{"formula": "reaction Sc(Me-amd)Cp2* → Sc(cyclo[CCHCHCHCH])(Me-amd)(Cp)* + H* on Al/Sc-terminated Al3Sc(111) precovered with 2.0 Me-amd per nm²", "case": "2.03 nm² cell, Me-amd: N,N'-dimethylacetamidinate", "xc": "RPBE//rev-vdW-DF2", "remark": "the reactant is unbound in this method, so this means little", "forward activation barrier from the adsorbed reactant [eV]": 1.89}
{"formula": "H-covered Ge(111) with one adatom bound to each topmost Ge", "case": "etch step Br2(g) → Br (on a further Ge) + Br (on a further Ge), with the surface's Ge-Ge and Ge-Ge parted, and Ge-H formed (the first reaction of Br2 near the Ge-Ge back bond of (*Ge)GeBr3), supercell cross-section 1.25 nm²", "xc": "r2SCAN+rVV10", "remark": "not checked against measurements", "reactant adsorption energy (negative if bound) [eV]": -0.42, "ΔE (separated reactants → product) [eV]": -0.28}
{"formula": "polar orthorhombic (Pca21) Hf0.5Zr0.5O2 with Ba on 6.25% of the cation sites and compensating vacancies on 3.12% of the O sites", "case": "(111) film at 0% biaxial strain, one quasi-random Hf15Zr15Ba2O62 cell, single domain, axis 1 the long one and 3 along the polarization as counted from fluorite", "xc": "LDA", "remark": "not checked against measurements", "stiffness tensor element c44 [GPa]": 86, "stiffness tensor element c55 [GPa]": 84, "stiffness tensor element c66 [GPa]": 108}
{"formula": "monoclinic HfO2", "case": "S_O-Zr_Hf associate, charge -1, spin 1/2, on the O site with 3 Hf at a mean 2.08 Å, about C1 symmetry, nucleus: S with 3 Hf at 2.37 to 3.06 Å, 1 Zr at 2.40 Å and 2 O at 2.68 to 2.70 Å, part of the defect, 2.4 Å from the atom with the most spin", "xc": "PBEsol on HSE06 geometries", "³³S quadrupolar coupling constant C_Q [MHz]": -7.68, "integrated spin magnetization in the atom's Voronoi volume [electrons]": 0.019}
{"formula": "gaseous Ta(NtBu)(NH2)", "case": "name: amido(tert-butylimido)tantalum", "xc": "G0W0@ωB97X-D3(BJ)//ωB97X-D3(BJ)", "remark": "not checked against measurements", "binding energy of occupied level 13, counted from the highest, with levels of like energy grouped [eV]": 22.2, "binding energy of occupied level 14, counted from the highest, with levels of like energy grouped [eV]": 22.6, "binding energy of occupied level 15, counted from the highest, with levels of like energy grouped [eV]": 26.2, "binding energy of occupied level 16, counted from the highest, with levels of like energy grouped [eV]": 26.5}
{"formula": "ClF3 on clean Pt(111)", "case": "non-dissociative adsorption, θ = 0.94 nm⁻²", "xc": "r2SCAN+rVV10", "remark": "this method missed its lab check; at best metastable, as a reacted form is lower in r2SCAN+rVV10", "adsorbate binding energy E_b (more negative = stronger binding) [eV]": -0.45}
{"formula": "reaction Ti(N(CH3)2)4* → Ti(CH3NCH2)(N(CH3)2)3* + H* on Si-terminated C54-TiSi2(111) precovered with 7.7 CH3 per nm²", "case": "cell cross-section 1.82 nm^2", "xc": "rev-vdW-DF2", "remark": "this method missed its lab check on clean surfaces' barriers; the surface itself rearranges; it binds differently on the clean surface", "transition-state energy relative to that on the clean surface, both referenced to the gas phase [eV]": 1.78}
{"formula": "bond-breaking step CH3CH2I* → CH2CH2I* + hydrogen adatom on rhodium (111) with a preadsorbed CH2CHCH2 density of 3.0 nm⁻²", "case": "cell cross-section 1.01 nm^2", "xc": "harmonic transition-state theory on rev-vdW-DF2", "remark": "this method missed its lab check on clean surfaces' barriers; any barrier to entering the layer is left out", "log₁₀ of the reaction probability per gas-surface collision at 300 °C, without blocking by the layer": -3.9}
{"formula": "one Nb atom on free-standing monolayer InSe with one Se vacancy in the upper face", "xc": "rev-vdW-DF2 on r2SCAN+rVV10 geometries", "remark": "the same calculation in r2SCAN+rVV10 missed its lab check; the highest hop lies on one face, not in the crossing", "transition-state energy for penetration relative to the free atom [eV]": -3.06, "energy difference between the penetration transition state and an adatom on the pristine sheet, positive if the transition state is higher [eV]": 0.25}
{"formula": "bond-breaking step HCOOH* → HCOO* + hydrogen adatom on molybdenum (110) with a preadsorbed (CH3)3CN density of 1.7 nm⁻²", "case": "cell cross-section 1.75 nm^2", "xc": "r2SCAN+rVV10//rev-vdW-DF2", "remark": "not checked against measurements", "reaction energy relative to isolated adsorbed species, without coadsorbate interactions [eV]": -1.39}
{"formula": "surface reaction WOCl4_ad → WOCl3_ad + Cl_ad on Si-terminated WSi2(112) (tetragonal phase) in the presence of 12.1 coadsorbed O per nm²", "case": "cell cross-section 1.24 nm^2", "xc": "optB88-vdW//rev-vdW-DF2", "remark": "the same calculation in rev-vdW-DF2 missed its lab check on clean surfaces' barriers; the surface itself rearranges; the layer rearranges into a higher form than its reference, and a lower one may exist; an adsorbed state may be short-lived; the barrier may be far too high, as the path may not begin at the reactant's lowest pose; may include a further rebuilding of the surface; a lower path, on which other bonds change too, may exist", "reverse barrier referenced to the products adsorbed separately [eV]": 0.81}
{"formula": "the reaction Ni(Me-amd)2* → Ni(CH3NC(CH3)NCH2)(Me-amd)* + H* on Ni/Si-terminated NiSi(111) precovered with 2.6 Si per nm²", "case": "1.54 nm² cell, Me-amd: N,N'-dimethylacetamidinate", "xc": "RPBE//rev-vdW-DF2", "remark": "the surface itself rearranges; the saddle has no imaginary mode on a rigid slab; DFT didn't follow the whole path", "forward activation barrier from the adsorbed reactant [eV]": 2.57}
{"formula": "p(2×2) asymmetric-dimer phase of clean Si0.5Ge0.5(100)", "case": "Cl atom (in CH3AlCl; bonded to Al, and to Si of the surface) of reacted AlMe2Cl (split into CH3AlCl (on Ge and Si) and CH3 (on Si)), areal coverage of 0.82 per square nanometer", "xc": "HSE06 ΔSCF on r2SCAN+rVV10 geometries", "remark": "its lab check passed, but had no case like this; one random arrangement of the alloy; other products may be lower", "Cl 2p3/2 binding energy (referenced to the vacuum level of the adsorbate-free surface, calibrated to one measured line) [eV]": 204.90}
{"formula": "zinc-blende AlAs", "sg": "F-43m", "case": "Ge_i center, ground-state configuration along the migration path", "xc": "HSE06", "remark": "not checked against measurements", "diagonal component of the isotropic elastic dipole tensor, P_11 = P_22 = P_33 (charge state +2, E_F at VBM, positive for lattice expansion) [eV]": 7.3}
{"formula": "Mn diffusion along the coherent interface of Cu(111) with two sheets of h-BN", "case": "surface cell ratio 1:1, misorientation 0°, ε1 = 0.7% and ε2 = 0.7% in BN", "xc": "r2SCAN+rVV10", "remark": "the same calculation in r2SCAN missed its lab check; an idealized interface", "relative stability of substitutional Mn (energy above the lowest-energy Mn state there) [eV]": 0.00, "ΔE(Mn_Cu–V_Cu) vs. the lowest-energy Mn configuration there [eV]": 0.95, "energy of the Mn interstitial/interstitialcy relative to the lowest-energy Mn configuration there [eV]": 1.21}
{"formula": "R3m-structured InGaZnO4 with 7.7×10²⁰ Sn atoms per cubic centimeter in place of 6.25% of its Zn atoms", "case": "periodically doped crystal, Ga and Zn segregated by layer, neutral dopants, cell held at the pristine r2SCAN size and shape, no spin-orbit interaction", "xc": "r2SCAN", "remark": "not checked against measurements; the Fermi level is uncertain", "E_F relative to the CB edge [eV]": 1.403}
{"formula": "a-In–Ga–Zn–O with cation ratio In:Ga:Zn = 1:4:1", "case": "O atom (bonded to 3 Ga at 1.86 to 1.88 Å) (the higher in coupling of 2 such), pristine structure from quench run 4", "xc": "r2SCAN", "remark": "such values missed their lab check; a learned potential made the glass", "¹⁷O quadrupole coupling C_Q (eQV_zz/h) [MHz]": 6.46, "quadrupolar asymmetry parameter η_Q": 0.10}
{"formula": "ordered ZnSe0.25S0.75", "sg": "P-43m", "case": "Pd_i center, atomically ordered alloy", "xc": "HSE06", "remark": "a lower state may be missing; less sure for a partly filled d or f shell; a charge may not be stable; the host's gap may be too narrow; this method missed its lab check", "trap level E_t − E_v (+/2+) [eV]": 0.13, "trap depth E_c − E_t (+/2+) [eV]": 2.90}
{"formula": "Ni3Si", "sg": "Pm-3m", "case": "vacancy-assisted Ga migration, on the Ni sublattice, in a pair with one Ni vacancy", "xc": "r2SCAN", "remark": "not checked against measurements; an upper bound; activation energies built on it missed their lab check", "activation energy for migration in three dimensions [eV]": 1.11, "highest saddle-point energy for solute jumps, relative to the most stable solute–vacancy pair [eV]": 0.76}
{"formula": "CuAl2", "sg": "I4/mcm", "case": "randomly placed Pt atoms on Cu sites, concentration 9% on the copper sublattice, 2.9 per 100 sites overall", "xc": "r2SCAN on PBEsol geometries", "rough proportion of the projected density of states (PDOS) at the Fermi energy due to copper [%]": 49, "rough proportion of the projected density of states (PDOS) at the Fermi energy due to aluminum [%]": 44, "rough proportion of the projected density of states (PDOS) at the Fermi energy due to platinum [%]": 8}
{"formula": "gaseous SiMe(OH)3", "case": "name: trihydroxy(methyl)silane", "xc": "binary-encounter-Bethe (BEB) theory on G0W0 levels//ωB97X-D3(BJ)", "remark": "not checked against measurements", "k_iz (Maxwellian, T_e = 2 eV) [m³/s]": 1.2e-16, "k_iz (Maxwellian, T_e = 3 eV) [m³/s]": 1.3e-15, "k_iz (Maxwellian, T_e = 5 eV) [m³/s]": 1.1e-14, "k_iz (Maxwellian, T_e = 10 eV) [m³/s]": 6.8e-14}
{"formula": "molybdenite (MoS2)", "sg": "P63/mmc", "case": "Cl_S-H_i associate, 2H polytype, at the measured lattice, charge -1, Cs symmetry, local vibrational mode: the 2nd highest of 4", "xc": "PBEsol", "ω_harm (72-site cell, 1 k-point) [1/cm]": 1176}
{"formula": "a-In–Ga–Zn–O with cation ratio In:Ga:Zn = 5:1:3", "case": "O atom (bonded to 3 In and 1 Zn; 3.97 Å from the defect) at an O vacancy holding two H (charge 0; as two H on metals; the missing O was bonded to 2 In, 1 Ga and 1 Zn; nearest metals Zn at 2.1 Å, Ga at 2.1 Å, In at 2.2 Å, In at 2.3 Å and In at 3.4 Å)", "xc": "LAK on r2SCAN geometries", "remark": "such values missed their lab check; a learned potential made the glass", "¹⁷O quadrupole coupling C_Q (eQV_zz/h) [MHz]": 1.93}
{"formula": "rutile GeO2", "case": "As_Ge center, charge 0, spin 1/2, about D2h symmetry, nucleus: Ge with 6 O at 1.88 to 1.91 Å, 3.45 Å from the atom with the most spin, mean of 4 alike", "xc": "DD-PBE0 on HSE06 geometries", "remark": "this charge is never the stable one; the isotropic part lacks core polarization", "isotropic ⁷³Ge hyperfine constant [MHz]": -14.1, "uniaxial part (A∥ − A_iso)/2 of the Ge-73 hyperfine tensor [MHz]": -0.27}